Cu2HgSiS4 [I-42m] by r²SCAN -> modulus of the mercury nuclear quadrupole coupling e²Qq/h 155 MHz, highest ν<sub>NQR</sub>(Hg) 77.3 MHz
TiTaIrPt [I-4m2, tetragonal] by r²SCAN -> modulus of the tantalum nuclear quadrupole coupling e²Qq/h 158 MHz, highest ν<sub>NQR</sub>(Ta) 33.8 MHz, electric field gradient (EFG) V<sub>zz</sub> at iridium nuclei -6.03 ×10²¹ V/m², asymmetry parameter of the electric field gradient at Ir 0.00, modulus of the iridium nuclear quadrupole coupling e²Qq/h 119 MHz, highest ν<sub>NQR</sub>(Ir) 59.5 MHz
BaIr2Al3 [Cmcm] by r²SCAN -> modulus of the iridium nuclear quadrupole coupling e²Qq/h 637 MHz, highest ν<sub>NQR</sub>(Ir) 319 MHz
Zr2Co2Ir2ZnAl [P-4m2] by r²SCAN -> modulus of the iridium nuclear quadrupole coupling e²Qq/h 42.3 MHz, highest ν<sub>NQR</sub>(Ir) 23.4 MHz
MnNi<sub>6</sub>Ir<sub>2</sub> [P-1, triclinic] by r²SCAN -> modulus of the iridium nuclear quadrupole coupling e²Qq/h 66.5 MHz, highest ν<sub>NQR</sub>(Ir) 37.0 MHz
Sc<sub>4</sub>CoIr<sub>2</sub> [R-3m, rhombohedral] by r²SCAN -> modulus of the iridium nuclear quadrupole coupling e²Qq/h 14.8 MHz, highest ν<sub>NQR</sub>(Ir) 7.80 MHz
CaMg3Ir [P21/m] by r²SCAN -> modulus of the iridium nuclear quadrupole coupling e²Qq/h 293 MHz, highest ν<sub>NQR</sub>(Ir) 150 MHz
CaIr2In5 [Immm] by r²SCAN -> modulus of the iridium nuclear quadrupole coupling e²Qq/h 289 MHz, highest ν<sub>NQR</sub>(Ir) 150 MHz